compound & symmetry & system & method & result \\
\hline
SrMgSi & #62 & under uniaxial strain of +1% in the [100] direction & HSE06 & longest distance from Mg to its first shell of neighbours 2.963 Å; mean transverse strain -0.184 % \\
Mg3Sn4GeO8 & #6 & at 4.5 GPa & rev-vdW-DF2 & longest distance from Mg to its first shell of neighbours 2.128 Å; change in volume -8.196 % \\
Ba6Sr5CaMg4 & #12 & +2% biaxial strain parallel to (010) & r2SCAN & longest distance from Mg to its first shell of neighbours 4.334 Å; strain normal to the (010) plane -2.176 % \\
BaMg2Si2O7 & #15 & +1.5% biaxial strain parallel to (001) & r2SCAN & longest distance from Mg to its first shell of neighbours 2.237 Å; strain normal to the (001) plane -1.177 % \\
MgSnP2O8 & #12 & -0.5% biaxial strain parallel to (010) & r2SCAN & longest distance from Mg to its first shell of neighbours 2.191 Å; strain normal to the (010) plane 0.220 % \\
Mg2Ir2Ga3 & C2/m & +2.4% biaxial strain in the (001) plane & r2SCAN & longest distance from Mg to its first shell of neighbours 3.413 Å; strain normal to the (001) plane -2.365 % \\
MgHgZn2TeSe3 & #8 & -1.5% biaxial strain parallel to (001) & HSE06 & longest distance from Mg to its first shell of neighbours 2.752 Å; strain normal to the (001) plane 1.799 % \\
Mg3Nb2O8 & C2/m & -1% uniaxial strain along [100] & r2SCAN & longest distance from Mg to its first shell of neighbours 2.097 Å; mean transverse strain 0.402 % \\
wurtz-stannite MgCu2SiS4 & - & - & HSE06 & longest distance from Mg to its first shell of neighbours 2.475 Å \\
Mg5Zn & #38 & +2% biaxial strain parallel to (100) & r2SCAN & longest distance from Mg to its first shell of neighbours 3.350 Å; strain normal to the (100) plane -0.869 % \\
HgMg2Zn2SeTe4 & #8 & -1% biaxial strain parallel to (010) & r2SCAN & longest distance from Mg to its first shell of neighbours 2.773 Å; strain normal to the (010) plane 0.860 % \\
MgHgZn2Te4 & Amm2 & - & HSE06 & longest distance from Mg to its first shell of neighbours 2.787 Å \\
Mg2Ni2Si3 & #12 & under uniaxial strain of +2% in the [100] direction & r2SCAN & longest distance from Mg to its first shell of neighbours 3.119 Å; mean transverse strain -0.304 % \\
Mg2GeSiO6 & #9 & under uniaxial strain of -2.4% in the [001] direction & r2SCAN & longest distance from Mg to its first shell of neighbours 2.339 Å; mean transverse strain 0.544 % \\
Mg6Zn3HgS2Te8 & #8 & +1% biaxial strain parallel to (100) & HSE06 & longest distance from Mg to its first shell of neighbours 2.790 Å; strain normal to the (100) plane -0.690 % \\
Mg4Sn3S7 & #44 & at 1 GPa & HSE06 & longest distance from Mg to its first shell of neighbours 2.764 Å; change in volume -1.589 % \\
Sr2CaMgCu4Sb4 & #12 & -0.5% biaxial strain parallel to (001) & r2SCAN & longest distance from Mg to its first shell of neighbours 3.215 Å; strain normal to the (001) plane 0.291 % \\
Mg3Zn3S5Se & #1 & under uniaxial strain of +1.2% in the [100] direction & HSE06 & longest distance from Mg to its first shell of neighbours 2.568 Å; mean transverse strain -0.391 % \\
Mg2Au2Ga & Immm & +2% biaxial strain in the (010) plane & r2SCAN & longest distance from Mg to its first shell of neighbours 3.633 Å; strain normal to the (010) plane -1.662 % \\
MgZnGa2Al2O8 & #44 & -1.5% biaxial strain parallel to (001) & HSE06 & longest distance from Mg to its first shell of neighbours 1.957 Å; strain normal to the (001) plane 1.698 % \\
Ba2MgBi2 & Cmc21 & -0.8% uniaxial strain along [010] & r2SCAN & longest distance from Mg to its first shell of neighbours 3.139 Å; mean transverse strain 0.255 % \\
MgLaPtIn3 & #51 & -1.5% biaxial strain parallel to (001) & r2SCAN & longest distance from Mg to its first shell of neighbours 2.589 Å; strain normal to the (001) plane 1.139 % \\
MgZn5S6 & #21 & under uniaxial strain of -2% in the [001] direction & r2SCAN & longest distance from Mg to its first shell of neighbours 2.418 Å; mean transverse strain 0.786 % \\
Cu2MgCl4 & #39 & at 1.5 GPa & PBEsol & longest distance from Mg to its first shell of neighbours 2.355 Å; change in volume -5.711 % \\